First-principles data

Ag₂CoCu (P4/mmm, no. 123)
functional: r²SCAN
volume: 14.4 Å³/atom

Ca₂CdO₆Te (R3, no. 146)
functional: SCAN+rVV10
volume: 13.1 Å³/atom

NbRu₂Ti (Fm3̄m, no. 225)
functional: r2SCAN-L
formation energy: -0.49 eV/atom

GaIn3As2PSb (Cm)
functional: HSE
formation energy: -0.30 eV/atom

Cl₈InK₂Tl (I4̄, no. 82)
functional: r²SCAN
lowest optical phonon at the zone centre (negative if imaginary): 35.68 cm⁻¹
mean electronic relative permittivity: 2.750
long-wavelength refractive index (mean over directions): 1.658
birefringence (extraordinary less ordinary index): -0.011

K₂S₃SeTa₂ (P3m1, no. 156)
functional: r²SCAN
formation energy: -1.27 eV/atom

LuIr (P63/mmc), -1.2% uniaxial strain along [0001]
functional: HSE12s
density of states within about 0.2 eV of the Fermi level: 0.469 states/eV per atom
mean Fermi velocity: 3.877 10⁵ m/s
energy relative to the unstrained cell: 0.583 meV/atom
uniaxial stress, positive in tension: -0.955 GPa

magnetite (Fe3O4) (Fd-3m), at 15 GPa
functional: HSE
remark: doubtful: the run may have ended in a false, metastable or unconverged electronic or spin state
magnetic moment: 2.00 μB/atom
experimental value: Fe3O4 (spinel, Fd-3m) at ambient pressure: saturation moment per atom 0.6 μB (from saturation magnetisation)